{"compound": "TiNbN2", "space_group": "#156", "method": "PW91", "D(E) averaged from about 0.2 eV below to about 0.2 eV above EF [states/eV per atom]": 0.708, "avg. Fermi velocity vF [10⁵ m/s]": 2.817}
{"compound": "Ag3In", "space_group": "#164", "method": "rSCAN", "D(E) averaged from about 0.2 eV below to about 0.2 eV above EF [states/eV per atom]": 0.276, "avg. Fermi velocity vF [10⁵ m/s]": 11.34}
{"compound": "SnGeO2S2", "space_group": "#65", "system": "at 4 GPa", "method": "r2SCAN+rVV10", "remark": "doubtful", "D(E) averaged from about 0.2 eV below to about 0.2 eV above EF [states/eV per atom]": 0.066}
{"compound": "TaMoS4", "space_group": "#8", "method": "PBE+D3(BJ)", "D(E) averaged from about 0.2 eV below to about 0.2 eV above EF [states/eV per atom]": 0.447}